mBEEF run on Y2BiO2 [I4/mmm, No. 139], under uniaxial strain of +3% in the [100] direction (remark: doubtful) finished: energy relative to the unstrained cell = 3.951 meV/atom